First-principles data

crystal & space group & method & remark & formation energy [eV per atom] \\
\hline
Na$_{2}$CdGeS$_{4}$ & I$\bar{4}$, no. 82 & DFT-LDA & - & -0.85 \\
TiPb & Cmcm, no. 63 & HSE06 hybrid DFT & - & 0.08 \\
AgZrPO$_{5}$ & C2/c, no. 15 & r2SCAN+D3(BJ) & doubtful: it includes the strain energy of another functional's geometry & -2.54 \\
CsNaO & P4/nmm & DFT (PBEsol) & - & -1.14 \\